Computed values

## Co5Pt6Cu, (010)-oriented film, ~11 Å thick ({110} of the parent tetragonal lattice), outermost Co replaced by Ir
PBEsol results
theoretical electronic band gap: 0.0 eV

## BaLaVO4 (Cmcm)
HSE06 results
remark: doubtful
theoretical electronic band gap: 0.8 eV

## AgAlSe2 (silver aluminium diselenide) (R-3m), (11-20) slab, 5.6 Å thick
LDA results
theoretical electronic band gap: 1.0 eV
expt.: bulk AgAlSe2 (chalcopyrite, I-42d): band gap 2.55 eV

## K3LaBr6 (R-3), (11-20) surface, 16.5 Å film
HSE06 results
theoretical electronic band gap: 4.9 eV

## EuGa2Al2 (I4/mmm), (100) surface, 8.4 Å film
HSE06 results
theoretical electronic band gap: 0.0 eV

## Hf4MnRh3 (P4/mmm), (110) surface, 4.5 Å film
r²SCAN results
theoretical electronic band gap: 0.0 eV

## Sc6In2N(111) surface (Fm-3m), 20.6 Å thick
PBEsol results
theoretical electronic band gap: 0.0 eV

## SrLa7(100) surface (Immm), 5.5 Å thick
HSE06 results
theoretical electronic band gap: 0.0 eV

## D0a NbPt3(100) surface, 6.8 Å thick
PBEsol results
theoretical electronic band gap: 0.0 eV

## Hf3Pt2Se10 (C2/m)
HSE06+D3 results
theoretical electronic band gap: 1.1 eV

## V5Cu(010) surface (Cmmm), 12.0 Å thick
r2SCAN+rVV10 results
theoretical electronic band gap: 0.0 eV

## ZnInPS(11-20) surface (R3m), 8.0 Å thick
HSE06 results
theoretical electronic band gap: 2.6 eV